First-principles data

According to r²SCAN+rVV10, a w-Al0.86Sc0.14N(0001) capacitor (Ir(111) electrodes, shorted, V = 0) (8 cation planes thick, ordered alloy with zigzag chains of the rarer cation, fcc Ir strained to fit the film, abrupt single-domain model, at the interface that the polarization points toward) (remark: not checked against measurements) has a N_contacts/A for Al(film)–Ir(electrode) of 19.7 per nm², a minimum d(Al–Ir) across the interface (film Al, electrode Ir) of 2.52 Å, a mean separation of film Al and electrode Ir atoms in contact across the interface of 2.79 Å, a N_contacts/A for Sc(film)–Ir(electrode) of 6.6 per nm², a minimum d(Sc–Ir) across the interface (film Sc, electrode Ir) of 2.64 Å and a mean separation of film Sc and electrode Ir atoms in contact across the interface of 3.13 Å.

At the LDA level, orthorhombic Pbcn Hf0.5Zr0.5O2 (clamped to the polar phase's (011) plane at +2% biaxial strain, in its own lowest orientation, one quasi-random Hf16Zr16O64 cell) (remark: not checked against measurements) shows a ΔE relative to the polar Pca2_1 film of 159.6 meV per formula unit.

According to r²SCAN on HSE06 geometries, the Zr(In)–Mg(In) complex in bixbyite In2O3 (charge +1, spin 1/2, on the In site with 6 O at a mean 2.18 Å and the In site with 6 O at a mean 2.19 Å, about C1 symmetry, nucleus: Mg with 6 O at 2.12 to 2.20 Å, part of the defect, 2.19 Å from the atom with the most spin) (remark: the isotropic part lacks core polarization) has an isotropic HFCC of magnesium-25 of 1.89 MHz and a ²⁵Mg axial hyperfine parameter b (A∥ = a + 2b) of -0.17 MHz.

At the HSE06 level, a (V_O + 2H) defect near the interface of Al2O3 with the In0.5Ga0.5As(110) substrate (0.3 Å into the amorphous Al2O3 from interface 1, the upper (110) face of In0.5Ga0.5As against Al2O3) (remark: one site in one model; includes a wider rearrangement of the stack; not checked against measurements) shows a binding energy (positive if bound) relative to 2 separate atoms of interstitial H 6.0 Å into the amorphous Al2O3 (Fermi level at the VBM of In0.5Ga0.5As) of 0.91 eV, a binding energy (positive if bound) relative to 2 separate atoms of interstitial H 6.0 Å into the amorphous Al2O3 (Fermi level at mid-gap of In0.5Ga0.5As) of -0.13 eV and a binding energy (positive if bound) relative to 2 separate atoms of interstitial H 6.0 Å into the amorphous Al2O3 (Fermi level at the CBM of In0.5Ga0.5As) of -1.17 eV.

According to r²SCAN+rVV10//rev-vdW-DF2, the elementary step N2H4* → NH2NH* + H* on EtCp-covered Rh(211) (1.7 EtCp nm⁻²) (1.78 nm² cell) (remark: not checked against measurements; the slab's lower magnetic state isn't used) has a surface reaction energy ΔE, each adsorbate in its own cell of -0.43 eV.

According to optB88-vdW//rev-vdW-DF2, the reaction CO2* → CO* + O* on Ru/Si-terminated CsCl-type RuSi(110) precovered with 6.2 CO per nm² (0.97 nm² cell) (remark: the same calculation in rev-vdW-DF2 missed its lab check on clean surfaces' barriers; any barrier to entering the layer is left out) has a transition-state energy relative to the gas-phase reactant of 0.04 eV.

According to optB88-vdW//rev-vdW-DF2, adsorbed CH3OH on Mo(321) with preadsorbed C6H6 at 1.2 per nm² (1.67 nm² cell) (remark: the same calculation in rev-vdW-DF2 missed its lab check on clean surfaces) has an adsorption energy ΔE_ads (exothermic negative) of -1.02 eV.

At the HSE06 ΔSCF on r²SCAN+rVV10 geometries level, an F atom (in F2N; bonded to N; one of 2 alike) of reacted NF3 (split into F2N (on As) and F (on Ga and In)) on clean (110) surface of In0.5Ga0.5As (coverage 0.69 per nm²) (remark: its lab check passed, but had no case like this; the alloy is an ordered stand-in; other products may be lower; less sure, as electrons probably drifted into a level that the hole pulls down) shows a binding energy Eb of the fluorine 1s level with respect to the vacuum level of the surface without adsorbates (calibrated to one measured line) of 690.46 eV.

At the HSE06-D3(BJ)//r²SCAN+rVV10 with a ωB97M-V cluster correction level, the etch step (*O)2SiF2 + HF(g) + H2O(g) → (*O)SiF3 + *OH + H2O(g) (HF breaking the Si-O back bond, with H2O as the proton's relay; once the site has reacted with 1 HF) on a-SiO2 (1.4 free OH nm⁻²) (at the Si that starts bonded to F at 1.58, F at 1.58, O at 1.59 and O at 1.60 Å, whose 1.60 Å bond breaks, 1.45 nm² cell) (remark: r2SCAN+rVV10 missed its lab check on barriers; a higher saddle may lie on the way; one patch of a glass that a learned potential made; one site of one small amorphous model; the saddle covers only a later part of the step; the saddle may be that of another motion; the surface is metastable, as it has a lower form) shows an energy barrier from the adsorbed reactants to the transition state of 0.40 eV and a ΔE‡ measured from the separated reactants of -0.70 eV.

At the r²SCAN+rVV10 level, the band of the antisymmetric deformation of CH3 bonded to N (mixed with the umbrella of CH3 bonded to N; the higher in wavenumber of 2 such; 2 modes per cell) at the reacting site before the step NMe2* + H* → HNMe2 (earlier: HNMe2 dissociates at a bond to H) on clean Ru(0001) surface (1.0 nm² cell) (remark: not checked against measurements) shows an out-of-plane IR intensity per cell of 4.5 km/mol.

At the HSE06 (relaxed in HSE06) + transition-state theory with r²SCAN prefactors level, interstitial H in amorphous In-Ti oxide (In:Ti = 5:1) (155-atom sample no. 3) (remark: a learned potential made the glass; the activation energy is too high, to judge by measurements on In-Ga-Zn oxides) shows an Arrhenius Ea of defect diffusivity D, charge +1, 100–400 °C of 1.29 eV and a common logarithm of the pre-exponential diffusion constant D₀ in cm² s⁻¹, charge state +1, 100 to 400 °C of -1.9.

At the r²SCAN+rVV10 level, the clean (110) surface of GaAs following HCl adsorption to a coverage of 8.9 molecules/nm² (1.35 nm² cell) (remark: a rebuilt layer, which a real surface needn't reach) shows a ⟨q_Bader⟩ before modification, lifted surface As bonded to 3 added H of -0.63 e and a post-modification mean Bader charge, lifted surface As bonded to 3 added H of 0.77 e.